Within SOGGA, scheelite-type CsTcO4 (0 0 1) (No. 88) (thickness t = 13.9 Å) is found to have an ionization energy of 7.3 eV.
A 2D sheet of triclinic F4 Ge1 Mg1 (No. 1) (thickness 1 layer) was studied in HSE06, where its ionization energy equals 7.9 eV.
Within PBEsol+D3(BJ), a 2D sheet of monoclinic Ga5 In1 S2 Te4 (No. 8) (N = 3 layers) (remark: doubtful) is found to have an ionization energy of 5.1 eV.
orthorhombic Cd1 Cu2 S2 Si1 Te2 (1 1 0) (No. 42) (thickness t = 14.4 Å) was studied in r2SCAN, where its ionization energy equals 5.2 eV.
tetragonal I6 Pd1 Rb2 (1 0 1) (No. 87) (thickness t = 12.7 Å) was studied in LAK, where its ionization energy equals 5.8 eV.
A (010) thin film of K1 Li2 Sb1 (slab thickness of about 14 Å, surface indexed in the ordered cell) was studied in TM, where its ionization energy equals 3.1 eV.
Within PBEsol, the (100) surface of SnGeSi4 (I-4m2) (4.0 Å film, hydrogen-capped) is found to have an ionization energy of 4.7 eV.
The (100) surface of In4GaP4As (I-4m2) (6.2 Å film) was studied in HISS+SOC, where its ionization energy equals 5.6 eV.
The (100) surface of Ga5P3As2 (C2) (17.5 Å film) was studied in r2SCAN, where its ionization energy equals 5.0 eV.
Within HISS, the (100) surface of Hg2ZnO3 (Cmc21) (10.5 Å film) is found to have an ionization energy of 6.4 eV.
Within r2SCAN, tetragonal Cs4 O4 Rh1 (1 0 0) (No. 87) (thickness t = 17.2 Å) (remark: not the ground state) is found to have an ionization energy of 1.9 eV.
In the lab, SiC (cubic, F-43m) shows an ionisation energy of 7 eV (photoemission threshold). The (010) surface of SiC (Cm) (5.9 Å film) was studied in WC, where its ionization energy equals 4.8 eV.